- (001) PbF$_{3}$ surface [Fm$\bar{3}$m], 18.0 Å thick layer: hybrid DFT (HSE06) mean distance to the nearest neighbour 2.097 Å, distance between the film's outermost nuclei 17.34 Å, shortest distance between two atoms 1.989 Å
- Rb$_{2}$LiAs [Cmcm]: DSH computed widest gap near the Fermi level 1.627 eV, computed gap between filled and empty levels 1.627 eV
- (0001) MoPt$_{3}$Ni$_{3}$ surface [P6$_{3}$/m], 4.3 Å thick layer: DFT (r2SCAN) mean distance to the nearest neighbour 2.473 Å, distance between the film's outermost nuclei 2.187 Å, shortest distance between two atoms 2.412 Å
- (110) RbBaHgBi surface [F$\bar{4}$3m], 8.9 Å thick layer: DFT-PBEsol surface energy 0.33 J/m²
- ScIrGa2 [P21/m], (001) surface, 9.6 Å film: BEEF-vdW density of states within about 0.2 eV of the Fermi level 0.499 states/eV per atom
- (100) LaIr$_{2}$Ge$_{2}$ surface [P4/nmm], 8.5 Å thick layer: DFT (r2SCAN) density of states within about 0.2 eV of the Fermi level 0.453 states/eV per atom
- Rb8Na4Bi3As [Imm2]: DFT-PBEsol shear modulus (Hill average) 7.52 GPa, Young's modulus (Hill average) 18.81 GPa, highest zone-centre vibration of the computed cell 146.9 cm⁻¹, energy of mixing from Rb2NaBi and Rb2NaAs in the P63/mmc structure 6.667 meV/atom, Poisson's ratio (Hill average) 0.251, longitudinal speed of sound in a polycrystal 2.447 km/s
- orthorhombic ZnSiN$_{2}$ [Pna2$_{1}$], Sn-for-Si substitution, substitution level 1/8: hybrid DFT (HSE06) substitution energy 4.29 eV
- Sc$_{3}$Ru$_{3}$Ge$_{2}$Si [P$\bar{6}$2m], neutral Si-on-Ru antisite, 27-atom cell, chemical potentials of the pure elements: hybrid DFT (HSE06) (remark: doubtful: it includes the strain energy of another functional's geometry) defect formation energy 2.57 eV
- K$_{2}$NiPbN$_{6}$O$_{12}$ [Fm$\bar{3}$], neutral O vacancy defect, 44-atom cell, chemical potentials of the pure elements: r2SCAN+rVV10 defect formation energy 2.51 eV
- (110) Sc$_{3}$RuAg$_{2}$ surface [P4/mmm], 4.6 Å thick layer: AM05 computed band gap 0.00 eV
- Ba$_{4}$Si$_{2}$Te$_{7}$S [Pm]: DFT (r2SCAN) density 4.772 g/cm³, mean distance to the nearest neighbour 2.660 Å, lattice constant a 7.054 Å, lattice constant b 11.22 Å, lattice constant c 7.180 Å, β of the conventional cell 110.4 °
- CsCl-type PdMg [Pm$\bar{3}$m]: AM05 density of states within about 0.4 eV of the Fermi level 0.385 states/eV per atom
- (110) LiTlSe$_{2}$ surface [I$\bar{4}$2d], 4.2 Å thick layer: hybrid DFT (HSE06) ionization potential 6.35 eV
- HfSeTe [C2/m], As substituting for Se, 1 in 12: rVV10 density of states within about 0.4 eV of the Fermi level 0.195 states/eV per atom
- (100) LaNi$_{2}$Si$_{2}$ surface [P4/nmm], 8.1 Å thick layer: PET-MAD-S 1.6 (machine-learned potential) surface energy 1.45 J/m²
- (001) Pb$_{2}$SeO$_{4}$F$_{2}$ surface [C2/c], 8.3 Å thick layer: DFT (r2SCAN) electron affinity 2.28 eV
- (110) K$_{2}$NaIrH$_{6}$ surface [Fm$\bar{3}$m], 11.3 Å thick layer: r2SCAN+SOC surface energy 0.50 J/m²
- YNi3Zn2 [Cmmm], Ti substituting for Y, 1 in 6: DFT (r2SCAN) substitution energy 1.35 eV
- Ga$_{3}$BP$_{2}$Sb$_{2}$ [Cm]: PET-OMAD-S (machine-learned potential) volume 21.4 Å³ per atom
- (110) SrY$_{4}$In$_{5}$ surface [P4/mmm], 5.3 Å thick layer: hybrid DFT (HSE06) work function 3.43 eV
- (11$\bar{2}$0) Y$_{4}$PtZn$_{2}$Al surface [R$\bar{3}$m], 5.0 Å thick layer: DFT (r2SCAN) mean distance to the nearest neighbour 2.891 Å, distance between the film's outermost nuclei 3.207 Å, shortest distance between two atoms 2.786 Å
- (010) Co$_{2}$Pt$_{2}$NiAl surface [C2/m], 5.5 Å thick layer: DFT (r2SCAN) net moment 0.80 μB per atom
- Ba2Bi2LiAgS2Se4 [Amm2]: SCAN (remark: doubtful: it includes the strain energy of another functional's geometry) energy of formation -1.16 eV per atom